Calculated properties

LAK on r2SCAN geometries predicts that a Ga atom (neighbours O at 1.85, 1.91, 2.00, 2.01 and 2.06 Å; nearest metal In at 3.03 Å; 2.21 Å from the defect) at interstitial H (charge 0; as H on metal; nearest metals Zn at 1.8 Å, Ga at 2.2 Å, Zn at 2.4 Å, Zn at 2.6 Å and Ga at 2.7 Å) in a-InGaZnO4 obtained at a quenching rate of 3 K ps⁻¹ (remark: a learned potential made the glass; this form is never the stable one in HSE06) has a net s spin on the atom (in its PAW sphere) of -0.005 electrons, a net p spin on the atom (in its PAW sphere) of -0.007 electrons and a net d spin on the atom (in its PAW sphere) of 0.001 electrons. LAK on r2SCAN geometries predicts that an In atom (neighbours O at 2.09, 2.12, 2.16, 2.18, 2.19 and 2.21 Å; nearest metal Ga at 2.92 Å; 3.28 Å from the defect) at interstitial H (charge 0; as H on metal; nearest metals Zn at 1.8 Å, Ga at 2.2 Å, In at 3.2 Å, In at 3.3 Å and Ga at 3.3 Å) in amorphous In-Ga-Zn-O (In:Ga:Zn = 1:2:1) (remark: a learned potential made the glass; the structure isn't a minimum in HSE06; this form is never the stable one in HSE06) has a net s spin on the atom (in its PAW sphere) of -0.002 electrons, a net p spin on the atom (in its PAW sphere) of -0.002 electrons and a net d spin on the atom (in its PAW sphere) of 0.000 electrons. LAK on r2SCAN geometries gives an O atom (neighbours In at 2.11 Å (which has 4 O), In at 2.19 Å (6 O), In at 2.22 Å (6 O), In at 2.35 Å (6 O); 2.61 Å from the defect) at an O vacancy (charge +1; the missing O was bonded to 2 In and 1 Ga; nearest metals Ga at 1.7 Å, In at 2.2 Å, In at 2.4 Å, Ga at 3.2 Å and Zn at 3.4 Å) in amorphous In-Ga-Zn-O (In:Ga:Zn = 3:1:2) (remark: a learned potential made the glass; it may ionize in a larger cell; this form is never the stable one in HSE06) a net s spin on the atom (in its PAW sphere) of 0.009 electrons and a net p spin on the atom (in its PAW sphere) of 0.087 electrons. HSE06 on r2SCAN geometries gives a Zn atom (neighbours O at 1.94, 2.00, 2.03, 2.07 and 2.12 Å; nearest metal Ga at 2.72 Å; 3.64 Å from the defect) at interstitial H (charge 0; as H on metal; nearest metals Zn at 1.7 Å, Ga at 1.9 Å, In at 2.9 Å, Ga at 3.1 Å and In at 3.1 Å) in amorphous In-Ga-Zn-O (In:Ga:Zn = 2:2:1) (remark: a learned potential made the glass; the structure isn't a minimum in HSE06; this form is never the stable one in HSE06) a net s spin on the atom (in its PAW sphere) of -0.001 electrons, a net p spin on the atom (in its PAW sphere) of 0.000 electrons and a net d spin on the atom (in its PAW sphere) of 0.006 electrons. HSE06 on r2SCAN geometries gives an O atom (neighbours Zn at 1.97 Å (which has 4 O), Zn at 2.02 Å (4 O), Zn at 2.03 Å (4 O), In at 2.10 Å (4 O); 3.08 Å from the defect) at an O vacancy (charge +1; the missing O was bonded to 1 In and 3 Zn; nearest metals Zn at 1.7 Å, In at 1.8 Å, Zn at 2.2 Å, Zn at 2.7 Å and In at 3.2 Å) in amorphous In-Zn-O with In:Zn = 1:2 (remark: a learned potential made the glass; it may ionize in a larger cell; this form is never the stable one in HSE06) a net s spin on the atom (in its PAW sphere) of 0.009 electrons and a net p spin on the atom (in its PAW sphere) of 0.076 electrons. DFT (r2SCAN) gives a Zn atom (neighbours O at 1.96, 2.00, 2.01 and 2.01 Å; nearest metal Ga at 2.69 Å; 2.57 Å from the defect) at an O vacancy (charge +1; the missing O was bonded to 2 Ga and 1 Zn; nearest metals Ga at 1.7 Å, Ga at 1.9 Å, Zn at 2.6 Å, Zn at 2.8 Å and Ga at 3.3 Å) in amorphous Ga-Zn-O with Ga:Zn = 1:1 (remark: a learned potential made the glass; it may ionize in a larger cell; this form is never the stable one in HSE06) a net s spin on the atom (in its PAW sphere) of 0.008 electrons, a net p spin on the atom (in its PAW sphere) of 0.005 electrons and a net d spin on the atom (in its PAW sphere) of 0.011 electrons. LAK on r2SCAN geometries predicts that an In atom (neighbours O at 2.04, 2.12, 2.17, 2.21 and 2.25 Å; nearest metal In at 3.13 Å; 3.01 Å from the defect) at an O vacancy holding one H (charge 0; as H on metal; the missing O was bonded to 3 In and 1 Ga; nearest metals In at 2.2 Å, Ga at 2.5 Å, In at 2.7 Å, In at 2.9 Å and Zn at 3.4 Å) in amorphous In-Ga-Zn oxide (In:Ga:Zn = 5:1:6) (remark: a learned potential made the glass; it may ionize in a larger cell; this form is never the stable one in HSE06) has a net s spin on the atom (in its PAW sphere) of 0.003 electrons, a net p spin on the atom (in its PAW sphere) of 0.002 electrons and a net d spin on the atom (in its PAW sphere) of 0.001 electrons. DFT (r2SCAN) predicts that an O atom (neighbours Zn at 1.94 Å (which has 4 O), Zn at 1.97 Å (3 O), Zn at 2.04 Å (4 O), Zn at 2.06 Å (4 O); 3.19 Å from the defect) at an O vacancy holding one H (charge 0; as H on metal; the missing O was bonded to 4 Zn; nearest metals Zn at 1.9 Å, Zn at 1.9 Å, Zn at 1.9 Å, Zn at 2.7 Å and Zn at 2.9 Å) in amorphous Ga-Zn-O with Ga:Zn = 1:5 (remark: a learned potential made the glass; it may ionize in a larger cell; this form is never the stable one in HSE06) has a net s spin on the atom (in its PAW sphere) of 0.005 electrons and a net p spin on the atom (in its PAW sphere) of 0.039 electrons. LAK on r2SCAN geometries predicts that an In atom (neighbours O at 2.07, 2.09, 2.12, 2.17 and 2.35 Å; nearest metal Zn at 2.95 Å; 4.14 Å from the defect) at an O vacancy (charge +1; the missing O was bonded to 4 In; nearest metals In at 1.9 Å, In at 2.1 Å, In at 2.1 Å, In at 2.5 Å and Zn at 3.2 Å) in amorphous In-Ga-Zn-O (In:Ga:Zn = 5:1:3) (remark: a learned potential made the glass; the structure isn't a minimum in HSE06; it may ionize in a larger cell; this form is never the stable one in HSE06) has a net s spin on the atom (in its PAW sphere) of 0.003 electrons, a net p spin on the atom (in its PAW sphere) of 0.002 electrons and a net d spin on the atom (in its PAW sphere) of 0.001 electrons. DFT (r2SCAN) gives an In atom (neighbours O at 2.11, 2.13, 2.15, 2.17 and 2.26 Å; nearest metal In at 3.16 Å; 4.7 Å from the defect) at an O vacancy (charge +1; the missing O was bonded to 3 In and 1 Ga; nearest metals In at 1.9 Å, In at 2.1 Å, Ga at 2.2 Å, In at 2.7 Å and Ga at 3.3 Å) in amorphous In-Ga-O with In:Ga = 2:1 (remark: a learned potential made the glass; this form is never the stable one in HSE06) a net s spin on the atom (in its PAW sphere) of 0.002 electrons, a net p spin on the atom (in its PAW sphere) of 0.001 electrons and a net d spin on the atom (in its PAW sphere) of 0.000 electrons. LAK on r2SCAN geometries gives an In atom (neighbours O at 2.09, 2.11, 2.16, 2.20 and 2.25 Å; nearest metal In at 3.20 Å; 3.62 Å from the defect) at an O vacancy holding one H (charge 0; as H on metal; the missing O was bonded to 3 In; nearest metals In at 2.0 Å, In at 2.0 Å, In at 2.7 Å, In at 3.4 Å and In at 3.5 Å) in amorphous In-Zn-O with In:Zn = 2:1 (remark: a learned potential made the glass; it may ionize in a larger cell; this form is never the stable one in HSE06) a net s spin on the atom (in its PAW sphere) of 0.002 electrons, a net p spin on the atom (in its PAW sphere) of 0.001 electrons and a net d spin on the atom (in its PAW sphere) of 0.001 electrons. LAK on r2SCAN geometries predicts that a Ga atom (neighbours O at 1.83, 1.85, 1.87 and 1.94 Å; nearest metal Zn at 2.78 Å; 4.77 Å from the defect) at an O vacancy (charge +1; the missing O was bonded to 1 Ga and 2 Zn; nearest metals Zn at 1.6 Å, Ga at 2.0 Å, Zn at 2.2 Å, Ga at 3.2 Å and In at 3.6 Å) in amorphous In-Ga-Zn-O (In:Ga:Zn = 1:4:1) (remark: a learned potential made the glass; this form is never the stable one in HSE06) has a net s spin on the atom (in its PAW sphere) of 0.002 electrons, a net p spin on the atom (in its PAW sphere) of 0.003 electrons and a net d spin on the atom (in its PAW sphere) of 0.001 electrons.